According to MACE-MPA-0 (machine-learned potential), orthorhombic GeZnSnO4 [Pmma] has a bulk modulus K of 131 GPa.
According to GGA-PBEsol, monoclinic GeCO4 [P21] has a hole effective mass m_h* harmonically averaged over directions of 4.118 m₀.